[r²SCAN] PaUCo2 in C2: volume = 16 Å³ per atom
[HSE06] InAlTeO6 in P312, no. 149: volume = 10 Å³ per atom
[r²SCAN] Li2MgGe3 in I41/amd: volume = 17 Å³ per atom
[r²SCAN] Na2Pb2O3 in I213, no. 199: volume = 17 Å³ per atom